Simulation summary

r2SCAN ΔSCF on HSE06 geometries predicts that an O atom (bonded to 1 H at 0.97 Å and 3 Hf at 2.15 to 2.33 Å; bonded to the added H; 4.4 Å into the amorphous HfO2 from the interface) at interstitial H (charge +1; 4.6 Å into the amorphous HfO2 from the interface) in a stack of amorphous HfO$_{2}$ on an amorphous SiO$_{2}$ substrate (remark: atoms' shifts narrowly missed their lab check; one small model of the interface) has an O 1s BE shift (reference: mean peak position inside the amorphous HfO$_{2}$, defect absent) of 2.05 eV.